A Cl atom (in Cl3Ge; bonded to Ge, and to Al of the surface) of reacted GeCl4 (split into Cl3Ge (on Al and O) and Cl (on Al)) on clean α-Al₂O₃(0001) surface (at a coverage of 0.73/nm²) was studied in PBEsol ΔSCF on r²SCAN+rVV10 geometries (remark: not checked against measurements; other products may be lower), where its core-level Cl 2p3/2 binding-energy shift (relative to Cl bonded to Ge in gaseous GeCl4) equals -0.81 eV.
Within r²SCAN ΔSCF on r²SCAN+rVV10 geometries, a Cl atom (bonded to 3 Ru of the surface) of the adsorbed product of the step MoO2Cl2 → MoO2Cl* + Cl* on Ru(0001), with a quarter layer of O in hcp hollows (2×2) (coverage 0.99 per nm²) (remark: not checked against measurements; the product may have lower forms) is found to have a core-level Cl 2p3/2 binding-energy shift (relative to Cl bonded to Mo in gaseous MoO2Cl2, after adding the adsorbate-free surface's work function) of -2.80 eV, an initial-state part of the Cl 2p3/2 shift (relative to Cl bonded to Mo in gaseous MoO2Cl2, after adding the adsorbate-free surface's work function) of 0.27 eV and a final-state (screening) part of the Cl 2p3/2 shift (relative to Cl bonded to Mo in gaseous MoO2Cl2, after adding the adsorbate-free surface's work function) of -3.07 eV.
Within HSE06 ΔSCF on r²SCAN+rVV10 geometries, a Cl atom (in Cl5Si2; bonded to Si, and to Zn of the surface) of reacted Si2Cl6 (split into Cl5Si2 (on O and Zn) and Cl (on Ga)) on clean amorphous InGaZnO₄ (at a coverage of 0.86/nm²) (remark: not checked against measurements; one small patch, and a learned potential made the glass; other products may be lower) is found to have a core-level Cl 2p3/2 binding-energy shift (relative to Cl bonded to Si in gaseous Si2Cl6) of -0.03 eV.
A Cl atom (bonded to P, and to Ru of the surface) of intact adsorbed PCl3 on pristine RuAl (110) facet (at a coverage of 1.00/nm²) was studied in r²SCAN ΔSCF on r²SCAN+rVV10 geometries (remark: not checked against measurements; at best metastable, as a reacted form is lower), where its core-level Cl 2p3/2 binding-energy shift (relative to Cl bonded to P in gaseous PCl3, after adding the adsorbate-free surface's work function) equals -2.86 eV, its initial-state part of the Cl 2p3/2 shift (relative to Cl bonded to P in gaseous PCl3, after adding the adsorbate-free surface's work function) equals 0.10 eV and its final-state (screening) part of the Cl 2p3/2 shift (relative to Cl bonded to P in gaseous PCl3, after adding the adsorbate-free surface's work function) equals -2.96 eV.
Within RPBE ΔSCF on r²SCAN+rVV10 geometries, a Cl atom (bonded to Zn, and to Cu of the surface; one of 2 alike) of intact adsorbed ZnCl2 on pristine copper (111) substrate (at a coverage of 1.14/nm²) (remark: not checked against measurements; at best metastable, as a reacted form is lower) is found to have a core-level Cl 2p3/2 binding-energy shift (relative to Cl bonded to Zn in gaseous ZnCl2, after adding the adsorbate-free surface's work function) of -3.38 eV.
Within r²SCAN ΔSCF on r²SCAN+rVV10 geometries, a Cl atom (in ClSi; bonded to Si) of reacted SiCl2 (split into ClSi (on Ni and Si) and Cl (on Si)) on bare (010) surface of NiSi (space group Pnma, b < a and b < c) (at a coverage of 0.89/nm²) (remark: not checked against measurements; the thin slab distorts; the surface is metastable, as it has a lower form; other products may be lower) is found to have a core-level Cl 2p3/2 binding-energy shift (relative to Cl bonded to Si in gaseous SiCl2, after adding the adsorbate-free surface's work function) of -2.89 eV, an initial-state part of the Cl 2p3/2 shift (relative to Cl bonded to Si in gaseous SiCl2, after adding the adsorbate-free surface's work function) of -0.54 eV and a final-state (screening) part of the Cl 2p3/2 shift (relative to Cl bonded to Si in gaseous SiCl2, after adding the adsorbate-free surface's work function) of -2.35 eV.
Within PBEsol ΔSCF on r²SCAN+rVV10 geometries, a Cl atom (in C2H5Cl3Mo; bonded to Mo; one of 2 alike) of the adsorbed product of the step O-MoCl4* + BEt3 → O-MoEtCl3* + BEt2Cl (earlier: MoCl5 binds at O-H and loses Cl as HCl) on (101)-oriented α-cristobalite SiO₂ with a single-silanol surface concentration of 4.9 × 10¹⁴ cm⁻² (at a coverage of 0.61/nm²) (remark: not checked against measurements; the product may have lower forms) is found to have a core-level Cl 2p3/2 binding-energy shift (relative to Cl bonded to H in gaseous HCl) of -2.59 eV.
Within PBEsol ΔSCF on r²SCAN+rVV10 geometries, a Cl atom (bonded to Si of the surface; one of 2 alike) of reacted HfCl4 (split into Cl2Hf (on N and Si) and 2 × Cl (on Si)) on pristine β-Si₃N₄(101̄0) (at a coverage of 0.76/nm²) (remark: not checked against measurements; other products may be lower) is found to have a core-level Cl 2p3/2 binding-energy shift (relative to Cl bonded to Hf in gaseous HfCl4) of -0.76 eV.
A Cl atom (in Cl3Hf; bonded to Hf; one of 3 alike) of the adsorbed product of the step O-H* + HfCl4 → O-HfCl3* + HCl on Si(100)-(2×1), with one OH and one H on each dimer, and every OH on the same side of the row (coverage 0.85 per nm²) was studied in r²SCAN ΔSCF on r²SCAN+rVV10 geometries (remark: not checked against measurements; the product may have lower forms), where its core-level Cl 2p3/2 binding-energy shift (relative to Cl bonded to Hf in gaseous HfCl4) equals -2.54 eV, its initial-state part of the Cl 2p3/2 shift (relative to Cl bonded to Hf in gaseous HfCl4) equals -1.36 eV and its final-state (screening) part of the Cl 2p3/2 shift (relative to Cl bonded to Hf in gaseous HfCl4) equals -1.18 eV.
A Cl atom (in C3H7Cl2Si; bonded to Si, and to Hf of the surface) of reacted Si(nPr)Cl3 (split into C3H7Cl2Si (on Hf and O) and Cl (on Hf)) on hydroxylated monoclinic HfO2(-111), with 2.3 terminal OH and 2.3 bridging OH per nm² (coverage 0.76 per nm²) was studied in PBEsol ΔSCF on r²SCAN+rVV10 geometries (remark: not checked against measurements; other products may be lower), where its core-level Cl 2p3/2 binding-energy shift (relative to Cl bonded to Si in gaseous Si(nPr)Cl3) equals -1.14 eV.
A Cl atom (bonded to O of the surface) of reacted Cl2 (split into Cl (on O) and Cl (on Zr)) on bare (1̄11) surface of monoclinic ZrO₂ (at a coverage of 0.75/nm²) was studied in HSE06 ΔSCF on r²SCAN+rVV10 geometries (remark: not checked against measurements; other products may be lower; less sure, as electrons probably drifted into a level that the hole pulls down), where its core-level Cl 2p3/2 binding-energy shift (relative to Cl bonded to Cl in gaseous Cl2) equals -2.01 eV.
A Cl atom (bonded to Hf, and to Al of the surface; one of 2 alike) of intact adsorbed HfCl4 on partially F-terminated AlN(0001) (three F to every four top Al atoms) (at a coverage of 1.00/nm²) was studied in PBEsol ΔSCF on r²SCAN+rVV10 geometries (remark: not checked against measurements; the slab has an unscreened polarization field; a bond of the surface opens), where its core-level Cl 2p3/2 binding-energy shift (relative to Cl bonded to Hf in gaseous HfCl4) equals -0.52 eV.